Relaxed structures from a DFT study of Ba on Hf's site next to F on O's site in HfO2 (P21/c)

They can include metastable forms and reference structures, such as a clean host or a free molecule. Learned potentials proposed many of the starting structures, and made any amorphous part.

A periodic cell (BaFHf47O95, charge -1), relaxed in HSE06:
144
Lattice="-4.2463 10.3485 -5.2284 4.2463 10.3485 5.2284 11.134 -5.1742 -5.2284" pbc="T T T"
Ba 7.836 7.75 -8.999
O 6.047 6.329 -7.812
O 6.731 3.894 -7.74
O 6.445 9.288 -7.638
O 8.521 1.691 -7.047
O 3.328 6.922 -7.017
Hf 5.119 2.825 -6.766
O 8.628 6.837 -6.791
Hf -0.001 7.964 -6.768
Hf 5.08 7.97 -6.741
Hf 7.284 0.219 -6.333
Hf 2.21 5.381 -6.318
Hf 7.324 5.419 -6.292
Hf 2.216 10.581 -6.308
Hf 7.302 10.594 -6.302
O 9.047 9.499 -6.073
O 8.867 -0.955 -6.02
O 3.933 4.311 -6.023
O 9.038 4.265 -5.997
O -1.157 9.461 -6.044
O 3.895 9.48 -6.005
O 10.836 -3.97 -5.517
O 5.723 1.348 -5.337
O 10.882 1.41 -5.335
O 0.65 6.499 -5.336
O 5.746 6.528 -5.277
O 10.942 6.494 -5.295
O 0.607 11.664 -5.313
O 5.747 11.691 -5.34
O 10.893 11.676 -5.336
O 6.231 3.846 -5.114
O 1.163 8.983 -5.105
O 6.229 9.026 -5.082
O 8.023 0.904 -4.441
O 2.95 6.013 -4.406
F -2.143 10.92 -4.421
O 2.928 11.222 -4.413
O 8.071 11.231 -4.412
O 8.023 5.987 -4.333
Hf 9.698 -0.17 -4.155
Hf 9.782 10.137 -4.154
Hf 4.679 4.958 -4.13
Hf 9.778 4.961 -4.133
Hf -0.311 10.035 -4.125
Hf 4.657 10.141 -4.138
Hf 9.817 15.336 -4.134
Hf 6.867 2.399 -3.692
Hf 12.01 2.379 -3.716
Hf 1.805 7.508 -3.677
Hf 12.008 7.535 -3.694
Hf 6.883 7.551 -3.691
Hf 6.904 12.737 -3.696
Hf 12.032 12.719 -3.699
Hf 1.746 12.751 -3.666
O 8.574 -1.723 -3.425
O 3.498 3.441 -3.394
O 8.599 3.457 -3.407
O -1.596 8.611 -3.422
O 3.503 8.619 -3.413
O 8.609 8.626 -3.436
O -1.142 13.72 -3.38
O 3.528 13.772 -3.444
O 8.623 13.827 -3.411
O 10.423 1.347 -2.758
O 5.31 1.267 -2.711
O 0.214 6.409 -2.72
O 5.314 6.424 -2.704
O 10.423 6.44 -2.721
O 0.237 11.526 -2.692
O 5.342 11.607 -2.735
O 10.437 11.608 -2.74
O 5.306 16.768 -2.738
O 0.696 3.895 -2.555
O 5.793 -1.241 -2.498
O 5.796 3.921 -2.498
O 10.925 3.942 -2.513
O 0.715 9.047 -2.496
O 5.8 9.103 -2.49
O 10.895 9.096 -2.514
O 5.818 14.273 -2.509
O 0.932 14.284 -2.417
O 7.631 1.72 -1.809
O 12.743 1.724 -1.814
O 2.53 6.895 -1.788
O 7.612 6.93 -1.777
O 12.746 6.861 -1.842
O 2.54 12.051 -1.804
O 7.638 12.087 -1.804
O 2.524 17.244 -1.823
O 2.48 1.71 -1.74
Hf -0.942 2.814 -1.561
Hf 4.211 2.799 -1.504
Hf 9.359 2.808 -1.54
Hf -0.913 7.985 -1.515
Hf 4.252 7.977 -1.526
Hf 9.347 7.978 -1.528
Hf -0.85 13.142 -1.463
Hf 4.24 13.144 -1.539
Hf 1.289 0.144 -1.18
Hf 1.298 5.389 -1.1
Hf 6.468 5.387 -1.094
Hf 11.581 5.382 -1.081
Hf 1.348 10.554 -1.069
Hf 6.465 10.573 -1.092
Hf 1.367 15.746 -1.072
O 3.013 4.285 -0.779
O 8.189 4.326 -0.822
O 13.271 4.261 -0.792
O 3.065 9.472 -0.809
O 8.179 9.502 -0.815
O 3.105 14.666 -0.793
O 0 4.072 -0.135
O 4.91 6.52 -0.115
O 10.007 6.505 -0.117
O 4.895 11.679 -0.136
O 10.49 3.841 0.107
O 5.386 3.85 0.088
O 0.253 9.048 0.113
O 5.378 9.016 0.112
O 10.448 9.017 0.118
O 0.229 14.198 0.135
O 5.394 14.176 0.1
O 0.255 19.35 0.094
O 2.024 5.961 0.848
O 7.194 6.024 0.81
O 12.321 6.05 0.799
O 2.105 11.234 0.799
O 7.187 11.207 0.822
O 2.097 16.396 0.815
Hf 3.843 4.999 1.08
Hf 8.919 4.951 1.081
Hf 3.794 10.127 1.064
Hf 8.913 10.144 1.091
Hf 3.814 15.3 1.081
Hf 6.034 7.538 1.518
Hf 11.129 7.547 1.519
Hf 6.017 12.727 1.522
O 2.619 8.618 1.8
O 7.742 8.623 1.795
O 2.593 13.819 1.808
O 4.47 11.585 2.439
O 4.449 6.436 2.508
O 4.919 9.072 2.705
Hf 3.323 7.958 3.707

A periodic cell (BaFHf47O95, charge -3), relaxed in HSE06:
144
Lattice="-4.2463 10.3485 -5.2284 4.2463 10.3485 5.2284 11.134 -5.1742 -5.2284" pbc="T T T"
Hf 7.793 7.614 -8.937
O 6.127 6.522 -8.118
O 6.473 3.686 -7.966
O 6.665 9.16 -7.76
O 8.529 1.642 -7.129
O 3.403 6.872 -7.044
O 8.485 7.304 -7.048
Hf 5.055 2.769 -6.763
Hf 5.172 7.912 -6.758
Hf -0.017 8.003 -6.739
Ba 7.704 5.156 -6.533
Hf 7.346 0.212 -6.336
Hf 2.21 5.377 -6.32
Hf 2.227 10.54 -6.294
Hf 7.34 10.579 -6.317
O 9.128 9.613 -6.065
O 9.054 -0.9 -6.014
O 3.891 4.274 -6.036
O 3.945 9.434 -6.023
O -1.207 9.467 -5.964
O 10.911 -3.844 -5.401
O 5.751 1.247 -5.383
F 8.955 3.327 -5.377
O 0.635 6.504 -5.355
O 10.941 1.308 -5.343
O 5.684 6.55 -5.256
O 10.884 6.608 -5.272
O 0.649 11.668 -5.333
O 5.76 11.667 -5.329
O 10.906 11.705 -5.348
O 6.093 3.681 -5.061
O 1.119 9.01 -5.129
O 6.304 9.023 -5.135
O 8.077 0.886 -4.432
O 2.939 5.996 -4.438
O 2.969 11.191 -4.414
O 8.076 11.246 -4.424
O 8.212 6.068 -4.256
O -2.214 11.195 -4.337
Hf 4.701 4.956 -4.165
Hf 4.697 10.094 -4.158
Hf 9.769 15.301 -4.163
Hf 9.788 -0.202 -4.142
Hf 9.854 4.955 -4.073
Hf 9.782 10.125 -4.143
Hf -0.473 10.133 -4.039
Hf 12.032 2.349 -3.699
Hf 6.925 2.387 -3.67
Hf 1.795 7.531 -3.735
Hf 6.914 7.48 -3.729
Hf 12.031 7.564 -3.699
Hf 1.781 12.7 -3.703
Hf 6.855 12.717 -3.696
Hf 11.991 12.676 -3.729
O -1.561 13.843 -3.514
O 8.584 -1.677 -3.403
O 3.482 3.453 -3.397
O -1.7 8.624 -3.374
O 3.539 8.583 -3.447
O 8.617 8.649 -3.407
O 3.483 13.793 -3.402
O 8.441 13.894 -3.399
O 8.511 3.606 -3.17
O 5.345 1.265 -2.735
O 10.43 1.294 -2.727
O 0.228 6.424 -2.742
O 5.345 6.404 -2.7
O 10.488 6.414 -2.685
O 10.426 11.52 -2.735
O 5.292 11.582 -2.721
O 0.199 11.679 -2.74
O 5.325 16.794 -2.718
O 0.836 9.033 -2.585
O 5.8 -1.246 -2.499
O 0.689 3.918 -2.496
O 5.797 3.917 -2.469
O 10.944 3.908 -2.475
O 5.814 9.084 -2.509
O 10.945 9.052 -2.487
O 0.72 14.318 -2.518
O 5.756 14.259 -2.483
O 2.519 1.708 -1.79
O 7.653 1.682 -1.776
O 12.769 1.734 -1.808
O 2.535 6.872 -1.833
O 7.63 6.904 -1.767
O 12.792 6.874 -1.82
O 7.609 12.025 -1.827
O 2.469 12.052 -1.804
O 2.518 17.261 -1.811
Hf -0.807 7.995 -1.576
Hf -0.88 2.796 -1.532
Hf 4.243 2.805 -1.522
Hf 9.341 2.827 -1.482
Hf 4.222 7.987 -1.538
Hf 9.349 7.972 -1.519
Hf 4.185 13.113 -1.522
Hf -0.874 13.219 -1.548
Hf 1.331 0.206 -1.076
Hf 1.354 5.391 -1.092
Hf 6.459 5.393 -1.078
Hf 11.577 5.403 -1.078
Hf 1.162 10.519 -1.09
Hf 6.437 10.539 -1.088
Hf 1.344 15.753 -1.091
O 3.081 4.323 -0.825
O 13.283 4.292 -0.8
O 3.026 9.465 -0.815
O 8.16 9.457 -0.786
O 3.057 14.652 -0.812
O 8.137 4.287 -0.701
O 4.903 6.527 -0.114
O 9.986 6.496 -0.105
O 4.886 11.668 -0.119
O 5.377 3.842 0.114
O 10.462 3.849 0.123
O 0.243 3.86 0.1
O 5.359 9.025 0.104
O 10.481 8.991 0.118
O 0.266 14.247 0.127
O 5.352 14.172 0.122
O 0.247 19.381 0.056
O 0.347 8.992 0.178
O 2.116 6.067 0.788
O 7.187 6.059 0.84
O 12.306 6.073 0.775
O 2.052 11.225 0.798
O 7.208 11.227 0.794
O 2.109 16.391 0.762
Hf 3.749 10.145 1.05
Hf 3.837 4.988 1.07
Hf 8.902 4.965 1.122
Hf 8.939 10.149 1.075
Hf 3.805 15.306 1.078
Hf 6.021 7.577 1.531
Hf 11.151 7.556 1.541
Hf 6.029 12.719 1.533
O 2.625 8.636 1.822
O 7.73 8.668 1.836
O 2.624 13.816 1.807
O 4.454 6.465 2.501
O 4.453 11.611 2.474
O 4.937 9.115 2.711
Hf 3.364 7.994 3.688

A periodic cell (BaFHf47O95, charge -1), relaxed in DD-r2SCAN (22% exact exchange):
144
Lattice="-4.2408 10.328 -5.2028 4.2408 10.328 5.2028 11.0645 -5.164 -5.2028" pbc="T T T"
Ba 7.802 7.751 -8.964
O 6.001 6.319 -7.777
O 6.682 3.89 -7.706
O 6.397 9.27 -7.607
O 8.444 1.709 -6.99
O 3.282 6.924 -6.965
Hf 5.076 2.816 -6.733
O 8.556 6.849 -6.734
Hf -0.015 7.947 -6.732
Hf 5.042 7.95 -6.711
Hf 7.226 0.214 -6.302
Hf 2.181 5.366 -6.287
Hf 7.271 5.405 -6.263
Hf 2.188 10.557 -6.276
Hf 7.25 10.568 -6.275
O 9.012 9.502 -6.086
O 8.818 -0.934 -6.011
O 3.91 4.32 -6.01
O 8.995 4.278 -5.987
O -1.153 9.466 -6.03
O 3.873 9.479 -5.991
O 10.765 -3.959 -5.478
O 5.673 1.349 -5.305
O 10.813 1.403 -5.301
O 0.628 6.489 -5.303
O 10.87 6.481 -5.265
O 0.584 11.642 -5.279
O 5.7 11.667 -5.308
O 10.821 11.655 -5.303
O 5.698 6.514 -5.249
O 6.194 3.836 -5.096
O 1.148 8.963 -5.083
O 6.193 9.005 -5.065
O 7.953 0.877 -4.398
O 2.909 5.976 -4.362
F -2.172 10.858 -4.369
O 2.885 11.179 -4.368
O 8.007 11.181 -4.375
O 7.957 5.951 -4.292
Hf 9.643 -0.169 -4.134
Hf 4.647 4.949 -4.109
Hf 9.721 4.951 -4.113
Hf -0.321 10.017 -4.102
Hf 4.625 10.122 -4.117
Hf 9.729 10.117 -4.138
Hf 9.762 15.312 -4.115
Hf 6.823 2.396 -3.675
Hf 11.944 2.371 -3.694
Hf 1.785 7.495 -3.658
Hf 6.841 7.538 -3.676
Hf 11.94 7.521 -3.676
Hf 6.861 12.711 -3.679
Hf 11.962 12.696 -3.679
Hf 1.716 12.728 -3.649
O 8.538 -1.742 -3.426
O 3.487 3.411 -3.392
O 8.565 3.425 -3.41
O -1.581 8.567 -3.421
O 3.494 8.577 -3.413
O 8.576 8.584 -3.446
O -1.064 13.612 -3.419
O 3.509 13.724 -3.445
O 8.587 13.777 -3.415
O 5.272 1.261 -2.691
O 10.361 1.34 -2.737
O 0.2 6.391 -2.699
O 5.277 6.408 -2.686
O 10.36 6.421 -2.703
O 0.231 11.484 -2.663
O 5.302 11.581 -2.717
O 10.372 11.58 -2.723
O 5.268 16.732 -2.717
O 5.767 -1.237 -2.489
O 0.697 3.89 -2.545
O 5.769 3.915 -2.492
O 10.875 3.932 -2.507
O 0.713 9.023 -2.486
O 5.773 9.086 -2.485
O 10.842 9.078 -2.509
O 5.788 14.246 -2.502
O 0.928 14.276 -2.409
O 7.575 1.739 -1.779
O 12.66 1.747 -1.782
O 2.497 6.905 -1.751
O 7.556 6.94 -1.752
O 12.665 6.867 -1.813
O 2.503 12.053 -1.77
O 7.583 12.081 -1.779
O 2.495 17.235 -1.792
O 2.45 1.728 -1.705
Hf -0.938 2.802 -1.553
Hf 4.192 2.79 -1.492
Hf 9.312 2.797 -1.53
Hf -0.908 7.962 -1.506
Hf 4.233 7.955 -1.516
Hf 9.3 7.957 -1.521
Hf -0.836 13.105 -1.461
Hf 4.215 13.114 -1.532
Hf 1.283 0.143 -1.168
Hf 1.293 5.371 -1.093
Hf 6.436 5.372 -1.091
Hf 11.52 5.366 -1.077
Hf 1.342 10.523 -1.061
Hf 6.43 10.548 -1.088
Hf 1.361 15.718 -1.061
O 3.018 4.299 -0.79
O 8.167 4.341 -0.839
O 13.223 4.275 -0.811
O 3.073 9.477 -0.826
O 8.155 9.504 -0.832
O 3.107 14.662 -0.806
O 0 4.06 -0.141
O 4.878 6.502 -0.106
O 9.952 6.494 -0.11
O 4.867 11.656 -0.129
O 5.38 3.842 0.079
O 10.446 3.828 0.102
O 0.26 9.021 0.109
O 5.364 8.992 0.106
O 10.404 8.996 0.113
O 5.375 14.143 0.096
O 0.239 14.165 0.127
O 0.261 19.307 0.088
O 7.15 5.994 0.824
O 12.25 6.015 0.813
O 2.084 11.183 0.819
O 7.14 11.162 0.838
O 2.077 16.342 0.835
O 1.997 5.896 0.885
Hf 8.879 4.941 1.078
Hf 3.838 4.982 1.084
Hf 3.786 10.109 1.06
Hf 8.876 10.126 1.087
Hf 3.804 15.271 1.078
Hf 6.01 7.525 1.511
Hf 11.079 7.533 1.512
Hf 5.993 12.703 1.515
O 2.634 8.569 1.765
O 7.727 8.585 1.769
O 2.605 13.767 1.779
O 4.452 11.562 2.435
O 4.431 6.424 2.503
O 4.912 9.059 2.687
Hf 3.323 7.939 3.689

A periodic cell (BaFHf47O95, charge -3), relaxed in DD-r2SCAN (22% exact exchange):
144
Lattice="-4.2408 10.328 -5.2028 4.2408 10.328 5.2028 11.0645 -5.164 -5.2028" pbc="T T T"
Hf 7.73 7.602 -8.895
O 6.07 6.508 -8.074
O 6.426 3.681 -7.93
O 6.615 9.147 -7.731
O 8.457 1.657 -7.085
O 3.355 6.878 -6.994
O 8.405 7.319 -6.992
Hf 5.017 2.761 -6.73
Hf 5.131 7.895 -6.726
Hf -0.034 7.983 -6.707
Ba 7.672 5.143 -6.515
Hf 7.291 0.211 -6.307
Hf 2.183 5.363 -6.29
Hf 2.198 10.515 -6.264
Hf 7.287 10.554 -6.288
O 9.086 9.62 -6.057
O 9.007 -0.879 -6.004
O 3.872 4.285 -6.025
O 3.921 9.432 -6.008
O -1.203 9.471 -5.955
O 10.839 -3.835 -5.369
O 5.705 1.248 -5.352
O 10.87 1.306 -5.314
F 8.9 3.316 -5.339
O 0.613 6.491 -5.325
O 0.625 11.645 -5.303
O 5.713 11.643 -5.297
O 10.832 11.681 -5.318
O 5.641 6.538 -5.231
O 10.803 6.59 -5.246
O 1.106 8.987 -5.109
O 6.265 9.003 -5.116
O 6.061 3.674 -5.043
O 8.02 0.878 -4.401
O 2.903 5.964 -4.4
O 2.928 11.148 -4.375
O 8.01 11.201 -4.385
O -2.23 11.151 -4.292
O 8.145 6.035 -4.218
Hf 9.732 -0.196 -4.125
Hf 4.674 4.948 -4.147
Hf 4.664 10.076 -4.137
Hf 9.726 10.108 -4.125
Hf 9.713 15.274 -4.142
Hf 9.794 4.94 -4.049
Hf -0.477 10.115 -4.019
Hf 11.963 2.346 -3.68
Hf 6.883 2.388 -3.654
Hf 1.779 7.516 -3.719
Hf 6.87 7.468 -3.714
Hf 11.96 7.549 -3.684
Hf 1.761 12.678 -3.686
Hf 6.81 12.693 -3.677
Hf 11.924 12.652 -3.716
O -1.545 13.785 -3.517
O 8.544 -1.686 -3.404
O 3.47 3.427 -3.398
O 3.527 8.546 -3.447
O -1.681 8.585 -3.384
O 8.581 8.612 -3.41
O 3.474 13.742 -3.402
O 8.405 13.846 -3.403
O 8.466 3.592 -3.149
O 5.308 1.262 -2.718
O 10.366 1.292 -2.71
O 0.219 6.407 -2.728
O 5.307 6.39 -2.684
O 10.423 6.399 -2.668
O 10.36 11.498 -2.719
O 5.252 11.555 -2.702
O 0.188 11.654 -2.723
O 5.287 16.759 -2.699
O 0.836 9.017 -2.577
O 5.771 -1.241 -2.493
O 0.685 3.911 -2.49
O 5.768 3.911 -2.463
O 10.89 3.902 -2.467
O 10.892 9.039 -2.483
O 5.788 9.067 -2.503
O 5.73 14.232 -2.474
O 0.716 14.29 -2.512
O 2.488 1.726 -1.762
O 12.686 1.754 -1.78
O 2.507 6.875 -1.807
O 12.711 6.881 -1.795
O 2.439 12.047 -1.776
O 7.553 12.022 -1.8
O 2.485 17.249 -1.782
O 7.599 1.695 -1.749
O 7.576 6.909 -1.742
Hf -0.806 7.977 -1.57
Hf -0.879 2.787 -1.526
Hf 4.221 2.796 -1.515
Hf 9.294 2.818 -1.467
Hf 4.201 7.968 -1.531
Hf 9.302 7.954 -1.513
Hf 4.164 13.083 -1.513
Hf -0.872 13.189 -1.539
Hf 1.322 0.203 -1.071
Hf 1.344 5.376 -1.089
Hf 6.425 5.379 -1.074
Hf 11.517 5.39 -1.071
Hf 1.152 10.494 -1.088
Hf 6.404 10.515 -1.084
Hf 1.335 15.717 -1.09
O 3.079 4.334 -0.838
O 13.233 4.306 -0.815
O 3.021 9.463 -0.827
O 8.133 9.457 -0.801
O 3.058 14.645 -0.83
O 8.109 4.297 -0.706
O 4.874 6.514 -0.11
O 9.932 6.487 -0.098
O 4.858 11.645 -0.113
O 0.25 3.849 0.093
O 5.359 3.83 0.108
O 10.42 3.841 0.121
O 5.339 9.003 0.098
O 10.44 8.974 0.11
O 5.334 14.141 0.116
O 0.271 14.211 0.117
O 0.254 19.339 0.051
O 0.348 8.969 0.173
O 2.093 6.029 0.805
O 12.238 6.044 0.787
O 2.028 11.179 0.813
O 7.162 11.184 0.808
O 2.087 16.333 0.774
O 7.139 6.026 0.858
Hf 3.736 10.127 1.045
Hf 3.824 4.977 1.065
Hf 8.863 4.958 1.12
Hf 8.901 10.131 1.07
Hf 3.793 15.278 1.072
Hf 11.101 7.546 1.533
Hf 5.995 7.565 1.522
Hf 6.004 12.696 1.524
O 2.633 8.597 1.795
O 7.713 8.629 1.807
O 2.632 13.765 1.777
O 4.435 6.448 2.493
O 4.433 11.585 2.467
O 4.926 9.1 2.693
Hf 3.36 7.974 3.67

A periodic cell (BaFHf47O95, charge -1), relaxed in r2SCAN:
144
Lattice="-4.2421 10.3633 -5.2226 4.2421 10.3633 5.2226 11.0983 -5.1817 -5.2226" pbc="T T T"
Ba 7.831 7.776 -8.998
O 6.023 6.34 -7.808
O 6.714 3.904 -7.734
O 6.425 9.303 -7.633
O 8.476 1.715 -7.015
O 3.302 6.947 -6.989
Hf 5.101 2.831 -6.757
O 8.587 6.873 -6.757
Hf -0.002 7.979 -6.756
Hf 5.065 7.981 -6.733
Hf 7.251 0.22 -6.328
Hf 2.193 5.389 -6.313
Hf 7.296 5.429 -6.288
Hf 2.201 10.598 -6.3
Hf 7.276 10.61 -6.3
O -1.148 9.496 -6.055
O 9.038 9.532 -6.109
O 8.844 -0.937 -6.038
O 3.927 4.336 -6.035
O 9.024 4.294 -6.012
O 3.889 9.511 -6.016
O 10.794 -3.971 -5.502
O 5.69 1.355 -5.327
O 10.843 1.41 -5.324
O 0.635 6.511 -5.324
O 5.716 6.537 -5.271
O 10.9 6.503 -5.286
O 0.59 11.682 -5.3
O 5.718 11.707 -5.331
O 10.85 11.696 -5.326
O 6.221 3.849 -5.113
O 1.164 8.992 -5.1
O 6.218 9.034 -5.082
O 7.98 0.881 -4.413
O 2.925 5.997 -4.377
F -2.165 10.898 -4.384
O 2.901 11.219 -4.382
O 8.034 11.22 -4.389
O 7.985 5.973 -4.308
Hf 9.759 10.147 -4.152
Hf 9.67 -0.172 -4.149
Hf 4.666 4.961 -4.123
Hf 9.752 4.963 -4.126
Hf -0.311 10.045 -4.116
Hf 4.643 10.152 -4.131
Hf 9.793 15.36 -4.128
Hf 6.841 2.4 -3.69
Hf 11.976 2.374 -3.711
Hf 1.794 7.515 -3.673
Hf 11.972 7.541 -3.692
Hf 6.861 7.56 -3.691
Hf 11.994 12.735 -3.695
Hf 1.723 12.768 -3.663
Hf 6.881 12.75 -3.695
O 8.599 8.614 -3.46
O 3.521 13.771 -3.459
O 8.562 -1.749 -3.442
O 3.499 3.423 -3.407
O 8.587 3.437 -3.425
O -1.579 8.595 -3.437
O 3.505 8.606 -3.428
O -1.065 13.663 -3.427
O 8.611 13.825 -3.43
O 10.386 1.344 -2.75
O 5.285 1.265 -2.703
O 0.202 6.411 -2.711
O 5.289 6.429 -2.698
O 10.384 6.443 -2.715
O 0.231 11.523 -2.675
O 5.315 11.62 -2.729
O 10.397 11.62 -2.736
O 5.281 16.787 -2.73
O 0.707 3.902 -2.552
O 5.788 -1.241 -2.496
O 5.79 3.929 -2.499
O 10.907 3.945 -2.515
O 0.724 9.054 -2.492
O 5.794 9.117 -2.492
O 10.874 9.11 -2.517
O 5.809 14.295 -2.51
O 0.941 14.327 -2.418
O 7.597 1.745 -1.784
O 12.695 1.753 -1.788
O 2.509 6.927 -1.756
O 12.697 6.892 -1.818
O 7.579 6.962 -1.757
O 2.513 12.095 -1.774
O 7.605 12.122 -1.784
O 2.507 17.293 -1.798
O 2.461 1.732 -1.711
Hf -0.938 2.816 -1.558
Hf 4.204 2.803 -1.497
Hf 9.338 2.811 -1.535
Hf -0.906 7.995 -1.51
Hf 4.246 7.987 -1.52
Hf 9.325 7.989 -1.525
Hf -0.836 13.155 -1.463
Hf 4.229 13.163 -1.536
Hf 1.286 0.147 -1.174
Hf 1.296 5.393 -1.099
Hf 6.45 5.395 -1.097
Hf 11.546 5.388 -1.083
Hf 1.345 10.563 -1.067
Hf 6.446 10.589 -1.094
Hf 1.365 15.777 -1.067
O 3.023 4.312 -0.794
O 13.252 4.29 -0.817
O 8.185 4.355 -0.844
O 3.08 9.51 -0.831
O 8.173 9.536 -0.837
O 3.115 14.712 -0.81
O 0.001 4.076 -0.141
O 4.887 6.525 -0.109
O 9.972 6.516 -0.113
O 4.875 11.696 -0.132
O 10.474 3.84 0.104
O 5.395 3.854 0.081
O 5.38 9.022 0.108
O 10.432 9.026 0.116
O 0.265 9.052 0.112
O 0.243 14.213 0.129
O 5.392 14.191 0.098
O 0.265 19.373 0.09
O 7.167 6.014 0.829
O 12.279 6.036 0.818
O 2.089 11.222 0.825
O 7.158 11.201 0.842
O 2.082 16.396 0.841
O 2.003 5.918 0.888
Hf 3.848 4.997 1.09
Hf 8.9 4.953 1.083
Hf 3.794 10.138 1.066
Hf 8.897 10.156 1.093
Hf 3.812 15.319 1.083
Hf 6.021 7.546 1.515
Hf 11.1 7.553 1.516
Hf 6.003 12.741 1.518
O 2.635 8.599 1.77
O 7.741 8.614 1.774
O 2.607 13.813 1.784
O 4.454 11.601 2.441
O 4.434 6.446 2.511
O 4.923 9.09 2.699
Hf 3.326 7.971 3.705

A periodic cell (BaFHf47O95, charge -3), relaxed in r2SCAN:
144
Lattice="-4.2421 10.3633 -5.2226 4.2421 10.3633 5.2226 11.0983 -5.1817 -5.2226" pbc="T T T"
Hf 7.762 7.624 -8.931
O 6.094 6.528 -8.105
O 6.453 3.692 -7.955
O 6.647 9.179 -7.757
O 8.494 1.652 -7.114
O 3.376 6.902 -7.018
O 8.442 7.343 -7.019
Hf 5.038 2.774 -6.753
Hf 5.157 7.924 -6.749
Hf -0.021 8.015 -6.732
Ba 7.703 5.163 -6.54
Hf 7.316 0.214 -6.333
Hf 2.196 5.387 -6.315
Hf 2.213 10.555 -6.289
Hf 7.311 10.596 -6.314
O 3.89 4.301 -6.051
O 9.114 9.654 -6.081
O 9.035 -0.885 -6.026
O -1.201 9.499 -5.978
O 3.939 9.464 -6.034
O 10.869 -3.847 -5.391
O 5.723 1.254 -5.373
F 8.932 3.327 -5.372
O 10.899 1.308 -5.338
O 0.619 6.515 -5.347
O 5.66 6.558 -5.254
O 10.83 6.61 -5.27
O 0.63 11.685 -5.324
O 5.73 11.683 -5.32
O 10.862 11.723 -5.34
O 6.087 3.688 -5.06
O 1.12 9.018 -5.127
O 6.292 9.032 -5.135
O 8.048 0.881 -4.416
O 2.919 5.986 -4.415
O 2.943 11.184 -4.388
O 8.037 11.239 -4.399
O -2.225 11.192 -4.308
Hf 4.692 4.961 -4.16
O 8.169 6.052 -4.23
Hf 4.684 10.105 -4.151
Hf 9.742 15.322 -4.156
Hf 9.762 -0.203 -4.138
Hf 9.826 4.954 -4.058
Hf 9.755 10.137 -4.139
Hf -0.467 10.146 -4.038
Hf 6.902 2.39 -3.668
Hf 11.992 2.35 -3.698
Hf 1.784 7.538 -3.734
Hf 6.889 7.488 -3.729
Hf 11.991 7.572 -3.698
Hf 1.769 12.715 -3.701
Hf 6.829 12.731 -3.694
Hf 11.954 12.692 -3.73
O 3.538 8.575 -3.461
O -1.545 13.834 -3.533
O 8.568 -1.693 -3.419
O 3.482 3.44 -3.414
O -1.688 8.623 -3.384
O 8.604 8.639 -3.425
O 3.485 13.788 -3.419
O 8.427 13.893 -3.419
O 8.492 3.597 -3.17
O 5.32 1.265 -2.73
O 10.388 1.297 -2.722
O 0.217 6.428 -2.738
O 5.319 6.412 -2.697
O 10.448 6.423 -2.678
O 10.384 11.537 -2.73
O 5.264 11.593 -2.715
O 0.185 11.691 -2.731
O 5.299 16.816 -2.711
O 0.843 9.052 -2.583
O 5.792 -1.245 -2.5
O 0.694 3.925 -2.497
O 5.789 3.926 -2.47
O 10.927 3.916 -2.474
O 5.809 9.098 -2.511
O 10.924 9.07 -2.489
O 0.726 14.341 -2.521
O 5.75 14.282 -2.482
O 2.5 1.731 -1.767
O 7.619 1.703 -1.751
O 12.719 1.761 -1.786
O 2.514 6.901 -1.811
O 12.746 6.903 -1.8
O 2.449 12.088 -1.781
O 7.573 12.063 -1.805
O 2.497 17.306 -1.79
O 7.598 6.933 -1.746
Hf -0.8 7.996 -1.579
Hf -0.876 2.802 -1.529
Hf 4.235 2.81 -1.519
Hf 9.319 2.832 -1.473
Hf 4.214 8.001 -1.536
Hf 9.327 7.986 -1.515
Hf 4.178 13.133 -1.518
Hf -0.868 13.241 -1.544
Hf 1.324 0.208 -1.077
Hf 1.349 5.397 -1.094
Hf 6.438 5.403 -1.079
Hf 11.544 5.414 -1.077
Hf 1.162 10.536 -1.092
Hf 6.417 10.556 -1.09
Hf 1.338 15.778 -1.095
O 3.088 4.348 -0.844
O 13.263 4.321 -0.819
O 3.028 9.498 -0.831
O 8.151 9.491 -0.807
O 3.063 14.694 -0.835
O 8.128 4.315 -0.716
O 4.881 6.538 -0.113
O 9.951 6.51 -0.1
O 4.865 11.686 -0.115
O 5.375 3.842 0.111
O 0.255 3.861 0.096
O 10.446 3.853 0.122
O 5.355 9.034 0.101
O 10.466 9.004 0.114
O 5.35 14.189 0.117
O 0.275 14.26 0.121
O 0.258 19.406 0.055
O 0.353 9.001 0.169
O 2.1 6.051 0.809
O 12.265 6.064 0.793
O 2.034 11.22 0.817
O 7.179 11.222 0.813
O 2.096 16.396 0.775
O 7.155 6.046 0.862
Hf 3.834 4.991 1.071
Hf 8.883 4.97 1.125
Hf 3.746 10.157 1.053
Hf 8.921 10.162 1.076
Hf 3.801 15.325 1.076
Hf 6.004 7.586 1.526
Hf 11.122 7.567 1.537
Hf 6.014 12.735 1.528
O 2.634 8.628 1.8
O 7.726 8.659 1.811
O 2.632 13.814 1.783
O 4.437 6.471 2.501
O 4.436 11.624 2.475
O 4.937 9.132 2.705
Hf 3.362 8.007 3.685
